Computed values

DFT-r2SCAN gives LaSb$_{3}$O$_{9}$ in Cmcm, #63 an average Bader volume per La atom of 20.6 Å3, an average Bader volume per Sb atom of 8.9 Å3 and an average Bader volume per O atom of 13.9 Å3.
DFT-r2SCAN predicts that Ta$_{6}$Mo$_{2}$Rh in C2/m, #12 has an average Bader volume per Ta atom of 16.2 Å3, an average Bader volume per Mo atom of 17.6 Å3 and an average Bader volume per Rh atom of 19.4 Å3.
DFT-r2SCAN predicts that TaMo$_{3}$ in P4/nmm, #129 has an average Bader volume per Ta atom of 15.3 Å3 and an average Bader volume per Mo atom of 16.4 Å3.
r²SCAN+U predicts that LaCrSbO$_{6}$ in Cc, #9 has an average Bader volume per La atom of 19.3 Å3, an average Bader volume per Cr atom of 6.8 Å3, an average Bader volume per Sb atom of 9.0 Å3 and an average Bader volume per O atom of 14.2 Å3.
DFT-r2SCAN predicts that MgHf$_{4}$S$_{8}$ in C2/m, #12 has an average Bader volume per Mg atom of 5.8 Å3, an average Bader volume per Hf atom of 12.5 Å3 and an average Bader volume per S atom of 27.8 Å3.
r²SCAN+rVV10 predicts that CdSnBi$_{2}$ in Fm-3m, #225 has an average Bader volume per Cd atom of 23.2 Å3, an average Bader volume per Sn atom of 26.6 Å3 and an average Bader volume per Bi atom of 31.0 Å3.
DFT-r2SCAN gives Er$_{2}$Mo$_{3}$O$_{10}$(SeO$_{3}$)$_{2}$·H$_{2}$O in P2$_{1}$/m, #11 an average Bader volume per Er atom of 12.4 Å3, an average Bader volume per Mo atom of 9.0 Å3, an average Bader volume per H atom of 1.7 Å3, an average Bader volume per Se atom of 15.1 Å3 and an average Bader volume per O atom of 14.5 Å3.
r²SCAN+rVV10 gives C$_{12}$H$_{8}$ClN$_{3}$OS in P-1, #2 an average Bader volume per C atom of 10.2 Å3, an average Bader volume per H atom of 5.6 Å3, an average Bader volume per O atom of 14.6 Å3, an average Bader volume per N atom of 12.5 Å3, an average Bader volume per S atom of 33.9 Å3 and an average Bader volume per Cl atom of 31.6 Å3.
DFT-r2SCAN predicts that La$_{4}$Ni$_{2}$Al$_{5}$ in P2/m, #10 has an average Bader volume per La atom of 23.7 Å3, an average Bader volume per Ni atom of 20.2 Å3 and an average Bader volume per Al atom of 25.2 Å3.
DFT-r2SCAN predicts that Mg$_{2}$AlB$_{6}$ in Pbam, #55 has an average Bader volume per Mg atom of 5.0 Å3, an average Bader volume per Al atom of 4.3 Å3 and an average Bader volume per B atom of 11.6 Å3.
r²SCAN+rVV10 predicts that C10H11N3O2 in P-1 has an average Bader volume per C atom of 9.3 Å3, an average Bader volume per H atom of 6.3 Å3, an average Bader volume per O atom of 16.4 Å3 and an average Bader volume per N atom of 14.0 Å3.
DFT-r2SCAN predicts that TlCd$_{2}$PaO$_{6}$ in R3, #146 has an average Bader volume per Tl atom of 15.7 Å3, an average Bader volume per Cd atom of 15.2 Å3, an average Bader volume per Pa atom of 15.8 Å3 and an average Bader volume per O atom of 13.7 Å3.
r²SCAN+rVV10 predicts that K$_{3}$CuTe$_{2}$ in R-3c, #167 has an average Bader volume per K atom of 25.4 Å3, an average Bader volume per Cu atom of 31.4 Å3 and an average Bader volume per Te atom of 62.7 Å3.
r²SCAN+U predicts that KVP$_{2}$O$_{7}$ in P2$_{1}$/c, #14 has an average Bader volume per K atom of 20.0 Å3, an average Bader volume per V atom of 8.0 Å3, an average Bader volume per P atom of 2.8 Å3 and an average Bader volume per O atom of 15.6 Å3.
DFT-r2SCAN gives Cu$_{8}$Zn$_{3}$Si in P1, #1 an average Bader volume per Cu atom of 11.9 Å3, an average Bader volume per Zn atom of 11.7 Å3 and an average Bader volume per Si atom of 13.8 Å3.
DFT-r2SCAN predicts that Ti$_{2}$W in P2$_{1}$/m, #11 has an average Bader volume per Ti atom of 13.1 Å3 and an average Bader volume per W atom of 23.3 Å3.
r²SCAN+rVV10 predicts that La$_{3}$AsS$_{6}$ in Cmc2$_{1}$, #36 has an average Bader volume per La atom of 21.5 Å3, an average Bader volume per As atom of 21.4 Å3 and an average Bader volume per S atom of 30.8 Å3.
DFT-r2SCAN gives Ba$_{7}$AgAu$_{4}$ in Cm, #8 an average Bader volume per Ba atom of 35.6 Å3, an average Bader volume per Ag atom of 48.8 Å3 and an average Bader volume per Au atom of 49.1 Å3.
DFT-r2SCAN predicts that SrRhGa3 in P63/mmc has an average Bader volume per Sr atom of 18.3 Å3, an average Bader volume per Rh atom of 20.0 Å3 and an average Bader volume per Ga atom of 20.5 Å3.
DFT-r2SCAN gives Nb2MnFe3 in R-3m an average Bader volume per Nb atom of 15.2 Å3, an average Bader volume per Mn atom of 12.6 Å3 and an average Bader volume per Fe atom of 13.1 Å3.
DFT-r2SCAN gives Ba$_{2}$Mg$_{4}$AgSn$_{3}$ in P-4m2, #115 an average Bader volume per Ba atom of 30.1 Å3, an average Bader volume per Mg atom of 8.6 Å3, an average Bader volume per Ag atom of 34.3 Å3 and an average Bader volume per Sn atom of 52.6 Å3.
r²SCAN+rVV10 predicts that Rb$_{2}$BaO$_{2}$ in P2$_{1}$/c, #14 has an average Bader volume per Rb atom of 27.6 Å3, an average Bader volume per Ba atom of 27.6 Å3 and an average Bader volume per O atom of 20.8 Å3.
DFT-r2SCAN gives MoNi$_{9}$Sn$_{2}$ in P4/mmm, #123 an average Bader volume per Mo atom of 12.9 Å3, an average Bader volume per Ni atom of 11.6 Å3 and an average Bader volume per Sn atom of 14.9 Å3.
DFT-r2SCAN predicts that V4Cr2Si3C3 in C2/c has an average Bader volume per V atom of 8.7 Å3, an average Bader volume per Cr atom of 9.0 Å3, an average Bader volume per Si atom of 16.1 Å3 and an average Bader volume per C atom of 10.1 Å3.
r²SCAN+rVV10 gives SbSe in Imm2 an average Bader volume per Sb atom of 27.6 Å3 and an average Bader volume per Se atom of 31.2 Å3.
DFT-r2SCAN gives Na$_{3}$Al(SO$_{4}$)$_{3}$ in R-3, #148 an average Bader volume per Na atom of 9.0 Å3, an average Bader volume per Al atom of 3.2 Å3, an average Bader volume per S atom of 3.4 Å3 and an average Bader volume per O atom of 15.6 Å3.
DFT-r2SCAN predicts that Ni$_{9}$CuGa$_{2}$ in P4/mmm, #123 has an average Bader volume per Ni atom of 11.0 Å3, an average Bader volume per Cu atom of 10.6 Å3 and an average Bader volume per Ga atom of 10.9 Å3.
DFT-r2SCAN predicts that Sr$_{2}$PtAlO$_{6}$ in P-1, #2 has an average Bader volume per Sr atom of 15.0 Å3, an average Bader volume per Pt atom of 11.1 Å3, an average Bader volume per Al atom of 3.1 Å3 and an average Bader volume per O atom of 11.8 Å3.
DFT-r2SCAN gives Y$_{2}$S$_{3}$ (yttrium sulfide) in Pnma, #62 an average Bader volume per Y atom of 14.3 Å3 and an average Bader volume per S atom of 26.5 Å3.
r²SCAN+rVV10 predicts that TiSeO3F2 in P21/c has an average Bader volume per Ti atom of 6.8 Å3, an average Bader volume per Se atom of 13.2 Å3, an average Bader volume per O atom of 14.7 Å3 and an average Bader volume per F atom of 15.2 Å3.
DFT-r2SCAN gives Ag2Au2Ga in Cmcm an average Bader volume per Ag atom of 16.5 Å3, an average Bader volume per Au atom of 21.2 Å3 and an average Bader volume per Ga atom of 13.6 Å3.
DFT-r2SCAN predicts that Hf4NiCuP2 in Pm has an average Bader volume per Hf atom of 14.4 Å3, an average Bader volume per Ni atom of 16.8 Å3, an average Bader volume per Cu atom of 16.9 Å3 and an average Bader volume per P atom of 19.4 Å3.